We ran PBE+D4 on Na2Se [P6_3/mmc] (lattice fixed to that of Na2S) and found that its elastic stiffness coefficient c33 is 48.38 GPa and its elastic stiffness coefficient c44 is 21.42 GPa.